Calculated properties

When the reaction HfI4 → HfI3* + I* (opening one of the surface's Si-Si bonds) on H/Si(100)-(2×1) at one H per dimer atom (1.18 nm² cell) is calculated with optB88-vdW//r2SCAN+rVV10 (remark: r2SCAN+rVV10 missed its lab check on barriers; a lower path may exist), the activation energy from the adsorbed state is 2.26 eV and the transition-state energy relative to the separated reactants is 1.63 eV.
We ran ωB97M-V//r2SCAN+rVV10 on the reaction Hhfac → hfac* + H* (by O-H scission, opening one of the surface's Si-O bonds; Hhfac = hexafluoroacetylacetone (enol)) on amorphous SiO2 surface with an OH density of 4.1 nm⁻² (1.45 nm² cell) (remark: r2SCAN+rVV10 missed its lab check on barriers; one patch of a glass that a learned potential made; the slab has a lower form) and found that its activation energy from the adsorbed state is 1.10 eV and its transition-state energy relative to the separated reactants is 0.19 eV.
When the reaction O-H* + Mo(NtBu)2(NMe2)2 → O-Mo(NtBu)(NHtBu)(NMe2)2* (Mo(NtBu)2(NMe2)2 = bis(tert-butylimido)bis(dimethylamido)molybdenum) on β-Si3N4(0001) with 6.0 OH and 6.0 NH per nm² (1.50 nm² cell) is calculated with rev-vdW-DF2//r2SCAN+rVV10 (remark: r2SCAN+rVV10 missed its lab check on barriers; a lower path may exist; the slab has a lower form), the activation energy from the adsorbed state is 0.57 eV and the transition-state energy relative to the separated reactants is -0.41 eV.
When the etch step *GaF2 + HF(g) → *GaF2-F + H (on 1 O) (HF splitting its H-F bond; once the site has reacted with 2 HF) on clean amorphous InGaZnO4 surface (1.16 nm² cell) is calculated with HSE06-D3(BJ)//r2SCAN+rVV10 (remark: not checked against measurements; a lower path may exist; a surface atom is also pulled from its site; one patch of a glass that a learned potential made), the activation barrier relative to the adsorbed state is 0.64 eV and the transition-state energy relative to the separated reactants is 0.12 eV.
We ran r2SCAN+rVV10 on the etch step (*Ge)2(*GeH)SiH + H(g) → (*Ge)(*GeH)SiH2 + *Ge• (H• breaking the Si-Ge back bond, from the Si side) on Si0.5Ge0.5(100)(2×1) with two H per dimer (one on each atom) (at a site with one Si that starts bonded to H at 1.49, Ge at 2.38, Ge at 2.39 and Ge at 2.45 Å, whose 2.39 Å bond breaks, 1.22 nm² cell) (remark: this method missed its lab check on barriers; no saddle was found; one random arrangement of the alloy; semilocal DFT tends to lower or remove radicals' barriers) and found that its forward barrier from the starting geometry of the path is 0.00 eV.